Calculated properties

Calculations on gold at the platinum position (Au_Pt) in Cs3PtH5 (P4/mbm) (1 out of 4) with mTASK yield a M_tot per cell of 0.999 μB and a largest atomic spin magnetic moment of 0.041 μB.

With DFT-PBEsol, we obtain for sulfur at the nitrogen position (S_N) in CsCdN3O6 (R3) (x_S = 16.7%) a M_tot per cell of 1 μB and a largest atomic spin magnetic moment of 0.158 μB.

With DFT-PBEsol, we obtain for silicon at the antimony position (Si_Sb) in Na4Ag2PSb (Amm2) (1 out of 4) (remark: doubtful: the moment doesn't fit the electron count, so bands are partly filled on this k-mesh) a M_tot per cell of 0.772 μB and a largest atomic spin magnetic moment of 0.160 μB.

Calculations on neutral fluorine in an interstitial position (F_i) in TlIrCrO6 (P312) (supercell of 27 atoms) with M06-SX (remark: doubtful) yield a M_tot per cell of 1 μB and a largest atomic spin magnetic moment of 2.353 μB.

With r2SCAN+D3(BJ), we obtain for neutral antisite phosphorus on the gallium sublattice (P_Ga) in In3GaP3Sb (Amm2) (supercell of 32 atoms) (remark: doubtful) a M_tot per cell of 0.111 μB and a largest atomic spin magnetic moment of 0.022 μB.

Calculations on a neutral aluminum vacancy (V_Al) (site 2 of 2) in ZnAl2Se3Te (P1) (supercell of 35 atoms) with mTASK yield a M_tot per cell of 0.995 μB and a largest atomic spin magnetic moment of 0.339 μB.

With DFT-PBEsol, we obtain for Sn substituting for Bi in BiGaO3 (Pmc21) (1 in 6) a M_tot per cell of 1 μB and a largest atomic spin magnetic moment of 0.176 μB.

With DFT-PBEsol, we obtain for iron at the aluminum position (Fe_Al) in In2Al2P3As (Cmm2) (1 out of 8) (remark: doubtful: the moment doesn't fit the electron count, so bands are partly filled on this k-mesh) a M_tot per cell of 4.872 μB and a largest atomic spin magnetic moment of 3.200 μB.

Calculations on hydrogen at the oxygen position (H_O) (next to 2 Si) in K2NiF4-type Ca2SiO4 (1 out of 20) with DFT (r2SCAN) yield a M_tot per cell of 1 μB and a largest atomic spin magnetic moment of 0.107 μB.

With hybrid DFT (HSE06), we obtain for Bi substituting for Ca in a sheet of CaMgSbI (1 in 8) (remark: doubtful) a M_tot per cell of 0.500 μB and a largest atomic spin magnetic moment of 0.188 μB.

With DFT (LDA), we obtain for a neutral W vacancy (site 5 of 5) in W5CrN6 (P3m1) (48-atom cell) (remark: doubtful) a M_tot per cell of 6.045 μB.

With DFT (r2SCAN), we obtain for iron at the zirconium position (Fe_Zr) in zircon (ZrSiO4) (1 out of 6) (remark: doubtful: the moment doesn't fit the electron count, so bands are partly filled on this k-mesh) a M_tot per cell of 4.505 μB and a largest atomic spin magnetic moment of 4.029 μB.

With optPBE-vdW, we obtain for a neutral indium vacancy (V_In) (site 3 of 4) in In4Al3P5Sb2 (Cm) (supercell of 42 atoms) (remark: doubtful: the moment doesn't fit the electron count, so bands are partly filled on this k-mesh) a M_tot per cell of 0.754 μB and a largest atomic spin magnetic moment of 0.055 μB.

Calculations on a neutral sulfur vacancy (V_S) (site 3 of 6) in HfZr3S6Se2 (P1) (supercell of 24 atoms) with rVV10 (remark: doubtful: it relaxed to a cell whose proportions differ from the given one's by over 8%) yield a M_tot per cell of 1.633 μB and a largest atomic spin magnetic moment of 0.259 μB.

With r2SCAN+rVV10, we obtain for iron at the aluminum position (Fe_Al) (next to 2 As and 2 P) in In6Al2P5As3 (P1) (1 out of 4) a M_tot per cell of 5 μB and a largest atomic spin magnetic moment of 3.626 μB.

Calculations on a neutral chlorine vacancy (V_Cl) in LuH2O2Cl (P2_1/m) (supercell of 24 atoms) with r2SCAN+D3(BJ)-ATM yield a M_tot per cell of 1 μB and a largest atomic spin magnetic moment of 0.056 μB.

Calculations on arsenic at the tungsten position (As_W) in wolframite NiWO4 (x_As = 12.5%) with BEEF-vdW (remark: not the ground state) yield a M_tot per cell of 15.06 μB and a largest atomic spin magnetic moment of 1.534 μB.

With r2SCAN+rVV10, we obtain for Mg substituting for Pb in β-PbO2 (P42/mnm) (12.5% Mg) a M_tot per cell of 2 μB and a largest atomic spin magnetic moment of 0.282 μB.

Calculations on a neutral Se vacancy (site 2 of 5) in Hf2SnSSe5 (P3m1) (36-atom cell) with DFT (LDA) (remark: doubtful: the moment doesn't fit the electron count, so bands are partly filled on this k-mesh) yield a M_tot per cell of 1.147 μB and a largest atomic spin magnetic moment of 0.287 μB.

Calculations on neutral antisite manganese on the lithium sublattice (Mn_Li) in LiMnPO5 (P-1) (supercell of 32 atoms) with DFT-PBEsol yield a M_tot per cell of 4 μB and a largest atomic spin magnetic moment of 3.963 μB.

Calculations on phosphorus at the oxygen position (P_O) (3-fold site) in RbH3O2 (Cc) (1 out of 12) with DFT (r2SCAN) yield a M_tot per cell of 1 μB and a largest atomic spin magnetic moment of 0.372 μB.

Calculations on Se substituting for P (next to 1 Al and 3 In) in InAl3P2As2 (P3m1) (1 in 18) with DFT (r2SCAN) (remark: doubtful) yield a M_tot per cell of 0.444 μB and a largest atomic spin magnetic moment of 0.007 μB.

With r2SCAN+D4, we obtain for a neutral chlorine vacancy (V_Cl) in BeCu2Cl4 (I-42m) (supercell of 35 atoms) a M_tot per cell of 1 μB and a largest atomic spin magnetic moment of 0.147 μB.

With r2SCAN+rVV10, we obtain for indium at the hafnium position (In_Hf) in polar orthorhombic HfO2 (Pca2_1) (1 out of 8) a M_tot per cell of 1 μB and a largest atomic spin magnetic moment of 0.144 μB.

With DFT-PBEsol, we obtain for a neutral praseodymium vacancy (V_Pr) in Sr2PrSbO6 (P2_1/c) (supercell of 40 atoms) a M_tot per cell of 3 μB and a largest atomic spin magnetic moment of 1.081 μB.

With DFT-PBEsol, we obtain for antimony at the zinc position (Sb_Zn) in Ba2ZnO2Cl2 (C2/m) (1 out of 6) a M_tot per cell of 1 μB and a largest atomic spin magnetic moment of 0.122 μB.

Calculations on neutral antisite copper on the lutetium sublattice (Cu_Lu) in LaLuCu2O2Se2 (P4mm) (supercell of 32 atoms) with DFT-PBEsol (remark: doubtful: the moment doesn't fit the electron count, so bands are partly filled on this k-mesh) yield a M_tot per cell of 0.945 μB and a largest atomic spin magnetic moment of 0.531 μB.

Calculations on N substituting for O in KCdCO3F (P-6c2) (1 in 18) with DFT-PBEsol yield a M_tot per cell of 1 μB and a largest atomic spin magnetic moment of 0.340 μB.

Calculations on bismuth at the osmium position (Bi_Os) in OsCl4 (Cmmm) (1 out of 6) with mTASK yield a M_tot per cell of 3.002 μB and a largest atomic spin magnetic moment of 1.772 μB.

With r2SCAN+D3(BJ), we obtain for a neutral Al vacancy (site 3 of 3) in Ga3Al4BN8 (Cm) (32-atom cell) (remark: doubtful: the cell, or its vacuum, may be too small for this result) a M_tot per cell of 1 μB and a largest atomic spin magnetic moment of 0.400 μB.

With optB86b-vdW, we obtain for tin at the antimony position (Sn_Sb) in double perovskite Ba2ScSbO6 (1 out of 4) (remark: doubtful) a M_tot per cell of 0.001 μB and a largest atomic spin magnetic moment of 0.000 μB.

Calculations on a neutral Ga interstitial in Ga2Al3BAs6 (Cm) (72-atom cell) with N12 yield a M_tot per cell of 1 μB and a largest atomic spin magnetic moment of 0.138 μB.